When Pt2GeSi(100) surface [Pmn21] (7.3 Å film) is calculated with PW91, the work function is 4.75 eV.
We ran r2SCAN+SOC on Ag3In(11-20) surface [P-6m2] (7.7 Å film) and found that its work function is 4.10 eV.
When MgHgS2(110) surface [P4/mmm] (13.6 Å film) is calculated with PBE, the work function is 4.86 eV.
We ran r2SCAN+D3(BJ) on a nanosheet of TiPtSe2Te2 [Pm] (2 layers) (remark: doubtful) and found that its work function is 4.37 eV.
When CoCu(11-20) surface [P-6m2] (6.2 Å film) is calculated with PBEsol, the work function is 4.00 eV.
When a (001)-cut slab of vanadium carbide (about 8 Å thick, with Zr for the outermost V) is calculated with PBE, the work function is 4.31 eV.
When a (001)-cut slab of NiCu6 (about 8 Å thick ({311} on the underlying cubic axes), with Ru for the outermost Cu) is calculated with optB86b-vdW, the work function is 5.05 eV.
We ran LDA on the (11-20) surface of GaAlAsBi [R3m] (6.3 Å film) and found that its work function is 4.87 eV.